DFT results

r2SCAN predicts that amorphous Ni50Ta50 with one Ta atom replaced by Ir (averaged over the different sites) (remark: not checked against measurements; a learned potential made the glass; only 2 sites gave a value; sites were chosen for an easy hop of the host's atom) has a binding energy of the solute–V_Ta pair at neighbouring sites (positive = bound) of -0.46 eV and a migration barrier into a neighboring Ta vacancy of 0.93 eV. r2SCAN with a full core hole predicts that an O atom (of a hydroxyl; neighbours Zn at 2.05 Å (which has 4 O), In at 2.10 Å (5 O), Zn at 2.10 Å (4 O); H at 1.042 Å; 1.04 Å from the defect) at interstitial H (charge +1; as a hydroxyl; nearest metals Zn at 2.5 Å, In at 2.6 Å, Ga at 2.6 Å, Zn at 2.6 Å and Zn at 2.8 Å) in underdense amorphous InGaZnO4 of density 4.75 g/cm³ (remark: such values missed their lab check; a learned potential made the glass; includes a lasting rearrangement of the glass) has an O K-edge absorption onset shift relative to the same atom without the defect of 1.13 eV and a defect-induced shift of the same atom's O K-edge absorption centroid of 1.18 eV. PBEsol predicts that an isolated Ru adatom on Ru-doped W(110) (25% substitution in the first layer) (remark: not checked against measurements; the added element's arrangement is assumed) has an Ed (hopping, easiest direction) of 0.981 eV. PBE0-D3(BJ) gives gaseous [BH2Me]2 a shortest center-to-ligand B-H distance of 1.197 Å, a longest boron-hydrogen distance from centre to ligand of 1.319 Å, a B-C bond length (central atom to ligand) of 1.573 Å, an IAO net atomic charge on the central boron atom of -0.08 e, a q_Bader(B), central atom of 1.86 e and an interatomic distance between the two central atoms of 1.772 Å. r2SCAN gives an O atom (neighbours In at 2.08 Å (which has 5 O), In at 2.16 Å (6 O), In at 2.17 Å (6 O), In at 2.50 Å (6 O)) in amorphous indium gallium zinc oxide with an atomic ratio of In:Ga:Zn = 4:1:1 (no defects, quench #2) (remark: not checked against measurements; a learned potential made the glass) an O 1s XPS binding energy shift (initial-state approximation) referenced to the mean of all O sites in the defect-free film of -0.09 eV. ωB97M-V//r2SCAN+rVV10 gives the etch step (*Si)SiF3 + HCl(g) → *SiH + SiClF3(g) (HCl breaking the last Si-Si back bond; once the site has reacted with 2 HF) on Si(111) capped by a monolayer of H, one on each topmost Si (1.15 nm² slab cell) (remark: not checked against measurements; other bonds change too) a reaction energy from the separated reactants to the adsorbed products, before desorption of -0.69 eV. r2SCAN with HSE06 band edges gives silicon substituting for hafnium (Si_Hf) in HfZrO4 [P-1] (ordered phase of the alloy) (remark: the carriers may be the host's own; a charge may not be stable; the host's gap may be too narrow; the carriers probably lie mostly on the host's atoms) a charge-state transition level (3+/4+) referenced to the VBM of 0.40 eV, a charge-state transition level (3+/4+) under the CBM of 4.98 eV, a charge-state transition level (2+/3+) referenced to the VBM of 0.51 eV, a charge-state transition level (2+/3+) under the CBM of 4.87 eV, a charge-state transition level (0/2+) referenced to the VBM of 0.97 eV and a charge-state transition level (0/2+) under the CBM of 4.40 eV. r2SCAN with spin–orbit coupling + Boltzmann transport with a constant mean free path gives LuSi [Cmcm] (at the r2SCAN equilibrium geometry, lattice constants ordered c < a < b) (remark: not checked against measurements) an orbital contribution to the transverse MR ratio (3-axis avg., B·λ = 100 T·nm) of 0.71 %, an orbital contribution to the transverse MR ratio (3-axis avg., B·λ = 1000 T·nm) of 29 %, a longitudinal orbital magnetoresistance Δρ/ρ at Bℓ = 100 T nm, averaged over three axes of 0.32 % and a longitudinal orbital magnetoresistance Δρ/ρ at Bℓ = 1000 T nm, averaged over three axes of 15 %. PBEsol gives Mn_2 cluster on monolayer WS2 (non-reacted adsorption configuration) (remark: the same calculation in r2SCAN+rVV10 missed its lab check; rests on an intact structure that is metastable against reacting with the surface; the heaped form may be barely stable, or a saddle; its magnetic state differs between methods) an energy of the heaped or upright form less the flat-lying form of 0.67 eV. transition-state theory on rev-vdW-DF2//r2SCAN+rVV10 gives the reaction WCl5 → WCl3* + Cl* + Cl* (in which further bonds part too) on clean Ru(0001) surface (supercell area 1.01 nm², p_gas = 10 Pa) (remark: this method missed its lab check on sticking probabilities) an Arrhenius activation energy at 250 °C, relative to the adsorbed state of 0.17 eV, a decadic logarithm of the rate coefficient in s⁻¹ for reaction out of the adsorbed state at 250 °C of 11.1 and a base-10 logarithm of the reactive sticking coefficient, 250 °C of 0.0. rev-vdW-DF2 gives the reaction cod* → cyclo[CH2CH2CHCHCH2CHCHCH]* + H* on Si-terminated PtSi(011) (axes b < a < c) (cod: 1,5-cyclooctadiene) a carbon-hydrogen distance in the activated complex (bond being broken) of 1.44 Å, a transition-state imaginary-mode wavenumber with immobile slab atoms, sign dropped of 733 cm⁻¹, a net atomic Bader charges summed over the adsorbate in the transition state of -0.91 e and a ZPE correction to the forward barrier of -0.17 eV. HSE06 on r2SCAN geometries predicts that an Al atom dissolved interstitially in amorphous MgAl2O4 (averaged over cells with only the lowest-energy site of each counted) (remark: not checked against measurements; a learned potential made the glass; an electronic state is unsure) has a charge-state transition level (0/+) referenced to the VBM of 5.03 eV. DD-r2SCAN predicts that a carbon interstitial defect (C_i) in AlN (total magnetic moment 1 μB for q = +1 and 2 μB for q = 0) (remark: the spin is unsure; such values missed their lab check) has a vertical optical emission energy, conduction band to defect, charge +1 before capture of 2.35 eV, a vertical optical ionization energy, electron to the conduction band, initial charge state 0 of 4.57 eV, a vertical transition energy for radiative hole capture, initial charge state 0 of 2.08 eV and a vertical photoionization energy for hole emission from charge state +1 of 4.30 eV. HSE06-D3(BJ)//r2SCAN+rVV10 gives the reaction Hf(NEtMe)4 → HfC12H32N4(H)* (in which the surface's O-H bond parts, with what it took from the surface in brackets; Hf(NEtMe)4 = tetrakis(ethylmethylamido)hafnium) at a full inhibitor layer of bis(dimethylamino)dimethylsilane (bound by SiMe2(NMe2)2 + H* → SiC4H12N* + C2H7N; 1.7 per nm²) on a-HfO2 slab with 6.7 surface OH per nm² (in-plane cell area 1.19 nm²) (remark: not checked against measurements; one patch of a glass that a learned potential made) a transition-state energy relative to the separated reactants of -0.55 eV, a ΔE‡ (from the adsorbed state) of 0.59 eV and a ΔETS = ETS(with inhibitor) − ETS(without inhibitor), best site on each surface of 1.21 eV. ωB97M-V/C-PCM//B3LYP-D4 with no outer waters and a literature proton hydration energy predicts that the aqueous half-reaction [Cu(NH2OH)2(H2O)4]²⁺ + e⁻ ⇌ [Cu(NH2OH)2(H2O)]⁺ + 3 H2O (ligand, in any protonation state: hydroxylamine) (remark: the same calculation in ωB97M-V/SMD missed its lab check) has a standard potential E° vs. SHE of 0.85 V. r2SCAN-D4/SMD//B3LYP-D4 predicts that the reaction H3PO4 + Ti(OH)3(OHf(OH)3) → P(O)(OH)2(OHf(OH)3) + Ti(OH)4 in water (1 molar in pure water, molecules treated as undissociated, explicit solvent omitted) (remark: checked against only a few measurements) has a free energy of reaction ΔGr (T = 25 °C) of -8.6 kJ/mol. HSE06 gives a Si dangling bond (three Si back bonds) near the interface of HfO2/SiO2/Si(001) (0.6 Å into the Si from interface 4, the lower (001) face of Si against SiO2, total charge 0, reaction: Si• + H2 → Si-H + H) (remark: one path at one site in one model; the released atom ends up bonded, not free; an end point may not be fully relaxed; more than one step, with one saddle converged; the path dips below its end; this method missed its lab check) a back-reaction barrier, Eb,rev of 0.69 eV. LDA gives polar orthorhombic (Pca21) Hf0.5Zr0.5O2 ((111) film at +1% biaxial strain, one quasi-random Hf16Zr16O64 cell, uniform polarization reversal with oxygen crossing the cation planes, through Pbcm) (remark: the same calculation in r2SCAN+rVV10 missed its lab check; real films switch at far lower fields) an intrinsic coercive field from max. dE/dP along the path, forward switching of 17.0 MV/cm and a theoretical intrinsic coercivity from the steepest slope of the polarization-reversal path, backward of 17.2 MV/cm. r2SCAN+rVV10//rev-vdW-DF2 gives solid C3H9Cl3N2Si (SMILES CN(C)N(C)[Si](Cl)(Cl)Cl) (molecular crystal, space group P21/c, 4 formula units per primitive cell) (remark: the same calculation in rev-vdW-DF2 missed its lab check on differences between like compounds; melting and decomposition are ignored) a log10 VP (Pa, -25 °C) of -1.2, a log10 VP (Pa, 25 °C) of 1.5, a log10 VP (Pa, 75 °C) of 3.5 and a subl. temp. (VP = 1 mmHg) of 311 K. r2SCAN+rVV10 predicts that AlEt3 adsorbed on bare α-quartz SiO2(0001), closed by siloxane bridges (undissociated, 0.70 molecules/nm²) has a surface preparation energy (distortion to the adsorption geometry) of 0.03 eV, an adsorbate distortion energy of 0.07 eV, an interaction energy of the strained adsorbate and surface in the distortion/interaction analysis of -0.78 eV and a nonlocal vdW term of the adsorption energy of -0.45 eV. PBEsol (partly with r2SCAN force constants) + T-matrix and Boltzmann transport gives oxygen substituting for phosphorus (O_P) in B3 AlP (charge state +1, off-center O, free-carrier scattering neglected) (remark: the same calculation in r2SCAN missed its lab check on dopants that give free carriers; the defect's scattering is probably a little low) a κ_lat(300 K) at a defect concentration of 1×10¹⁷ cm⁻³ of 82.5 W/m-K, a lattice thermal conductivity (LTC) with 1 × 10^18 defects/cm^3 at T = 300 K of 81.1 W/m-K, a phonon contribution to the thermal conductivity at 300 K with 1 × 10¹⁹ defects per cm³ of 70.9 W/m-K, a κL at 300 K with 1 × 10²⁰ defects/cm³ of 41.2 W/m-K and a κL at 300 K with 1 × 10²¹ defects/cm³ of 15.9 W/m-K. HSE06 on r2SCAN geometries gives a Ga atom (bonded to 4 O; 3.60 Å from the defect) at an O vacancy holding one H (charge -1; as H on metal; the missing O was bonded to 2 Ga and 2 Zn; nearest metals Ga at 1.1 Å, Ga at 1.7 Å, Zn at 2.5 Å, Ga at 3.2 Å and Zn at 3.4 Å) in amorphous Ga-Zn mixed oxide with a molar Ga-to-Zn ratio of 2:1 (remark: such values missed their lab check; a learned potential made the glass; metals trap two of the electrons, and in HSE06 such forms are almost never as stable as charge +1; includes a lasting rearrangement of the glass) a nuclear quadrupole coupling constant C_Q of ⁷¹Ga of 21.8 MHz. r2SCAN+rVV10 predicts that the reaction Si-O + NH3 → Si-NH2 + H-O of one molecule with one Si-O bond in methyl-terminated OSG (SiCOH) with Me/Si ≈ 0.33 (Si30C10O55H30 cell) (at the TS for cleavage of one typical Si–O bond (length 1.62 Å, Si–O–Si angle 137°, Si center bound to 4 O, departing O to 2 Si)) (remark: the glass is a bond-switching model) has an atoms-in-molecules (AIM) charge on the Si undergoing attack of 3.22 e, an AIM charge on the departing oxygen atom of -1.52 e, a net Bader charge on the reacting molecule's N of -1.54 e and a partial charge (Bader) on the transferred H of 0.62 e. r2SCAN gives V_O defect in the interface region of a-SiO2 on a-InGaZnO4, interface model 2 (z = 5.2 Å into a-InGaZnO4 (z = 0 at interface 1), bonding neighbors: 1 Ga, 1 In, 2 Zn, EF = 0 at the a-InGaZnO4 VBM, O2 molecules as chemical potential reference) (remark: one site in one model; a nearby site is lower; a lower state of another sort isn't counted; not converged with the cell's size; a lower structure may be missing; not checked against measurements) a ΔEf, charge state +2 of 0.44 eV.